Computed values

Formula & Space group & Theory & Heat of formation [eV per atom] \\
\hline
SrC$_2$N$_2$Te$_2$ & C2/c & PET-OMAD-S (machine-learned potential) & -0.1 \\
Pb$_2$SSe & Pmm2 & DFT-PBEsol & -0.5 \\